DFT results

We ran transition-state theory on ωB97M-V//r2SCAN+rVV10 with a CCSD(T) cluster correction on the reaction Si2H6(g) + H* → SiH3* + SiH4(g) (exchange with a surface group; the two bonds swap partners) at a surface Ge atom on H-covered Ge(001)-2×1 (2.56 nm² cell) (remark: not checked against measurements) and found that its log10 of the reaction rate per free site in s⁻¹ from the gas at 1 Torr and 300 °C is -15.6, its log10 of the reaction rate per free site in s⁻¹ from the gas at 1 Torr and 400 °C is -12.8, its log10 of the reaction rate per free site in s⁻¹ from the gas at 1 Torr and 500 °C is -10.7, its log10 of the rate constant in s⁻¹ from the adsorbed state at 300 °C is -8.9, its log10 of the rate constant in s⁻¹ from the adsorbed state at 400 °C is -5.6 and its log10 of the rate constant in s⁻¹ from the adsorbed state at 500 °C is -3.1.